K4MnBr6 (R-3c): theory against experiment

Density
- calculated, DFT (r2SCAN): 3.19 g/cm³
- calculated, r2SCAN+U+rVV10: 3.29 g/cm³
- experiment: 3.18 g/cm³ (K4CdCl6 type, powder, 298 K, pycnometry and X-ray)

Lattice constant a
- calculated, hybrid DFT (HSE06): 12.78 Å
- calculated, DFT (r2SCAN): 12.65 Å
- experiment: 12.68 Å (K4CdCl6 type, X-ray powder diffraction)

Lattice constant c
- calculated, DFT (r2SCAN): 15.61 Å
- calculated, hybrid DFT (HSE06): 15.74 Å
- experiment: 15.53 Å (K4CdCl6 type, X-ray powder diffraction)